First-principles data

[PET-MAD-S 1.6 (machine-learned potential)] B2 RuTi in Pm-3m: VRH shear modulus G = 102.9 GPa, VRH-averaged elastic modulus E = 256.1 GPa, C11 = 390.6 GPa, C12 = 55.44 GPa, C44 = 73.41 GPa, ν (Hill average) = 0.245
[PET-MAD-S 1.6 (machine-learned potential)] LiBF4 in P-43m: VRH shear modulus G = 21.73 GPa, VRH-averaged elastic modulus E = 55.99 GPa, C11 = 74.30 GPa, C12 = 29.02 GPa, C44 = 21.14 GPa, ν (Hill average) = 0.288
[PET-OMAD-S (machine-learned potential)] PbSi2Ge3 in Cm: VRH shear modulus G = 29.73 GPa, VRH-averaged elastic modulus E = 76.48 GPa, ν (Hill average) = 0.286, polycrystalline P-wave velocity = 4.252 km s⁻¹, polycrystalline transverse sound velocity = 2.326 km s⁻¹, θD^el = 266.8 K
[PET-OMat-S (machine-learned potential)] FeCo2NiB2 in Cm: VRH shear modulus G = 109.3 GPa, VRH-averaged elastic modulus E = 286.7 GPa, ν (Hill average) = 0.311, polycrystalline P-wave velocity = 7.056 km s⁻¹, polycrystalline transverse sound velocity = 3.692 km s⁻¹, θD^el = 596.3 K
[AM05] NaSn3 in Pm-3m: VRH shear modulus G = 11.90 GPa, VRH-averaged elastic modulus E = 32.44 GPa, C11 = 51.64 GPa, C12 = 33.14 GPa, C44 = 14.10 GPa, ν (Hill average) = 0.362
[PET-OMat-S (machine-learned potential)] NbSi4C5 in I-4m2: VRH shear modulus G = 82.71 GPa, VRH-averaged elastic modulus E = 217.6 GPa, C11 = 402.0 GPa, C12 = 44.03 GPa, C13 = 133.4 GPa, C33 = 346.5 GPa
[MACE-MPA-0 (machine-learned potential)] Sr2RuNbO6 in P4/mmm: VRH shear modulus G = 64.60 GPa, VRH-averaged elastic modulus E = 169.9 GPa, C11 = 270.4 GPa, C12 = 101.5 GPa, C13 = 102.3 GPa, C33 = 228.4 GPa
[GFN1-xTB (tight binding)] Al5P2As3 in R3m: VRH shear modulus G = 31.96 GPa, VRH-averaged elastic modulus E = 82.98 GPa, C11 = 119.4 GPa, C12 = 47.84 GPa, C13 = 38.99 GPa, C33 = 126.8 GPa
[GGA-PBE] LiZnN in F-43m: VRH shear modulus G = 83.89 GPa, VRH-averaged elastic modulus E = 202.2 GPa, C11 = 268.8 GPa, C12 = 37.19 GPa, C44 = 67.45 GPa
[PET-OMAD-S (machine-learned potential)] Re3MoO12 in Im-3m: VRH shear modulus G = 129.0 GPa, VRH-averaged elastic modulus E = 328.1 GPa, ν (Hill average) = 0.272, polycrystalline P-wave velocity = 7.888 km s⁻¹, polycrystalline transverse sound velocity = 4.414 km s⁻¹, θD^el = 617.9 K
[GGA-PBEsol] ordered InP0.5As0.5 in P-4m2: VRH shear modulus G = 28.43 GPa, VRH-averaged elastic modulus E = 73.71 GPa, C11 = 104.4 GPa, C12 = 29.31 GPa, C13 = 47.82 GPa, C33 = 84.22 GPa
[GGA-PBEsol] Cs2AgInBr3Cl3 in Cmmm (remark: doubtful): VRH shear modulus G = 10.96 GPa, VRH-averaged elastic modulus E = 28.69 GPa, ν (Hill average) = 0.309, polycrystalline P-wave velocity = 2.974 km s⁻¹, polycrystalline transverse sound velocity = 1.564 km s⁻¹, θD^el = 165.8 K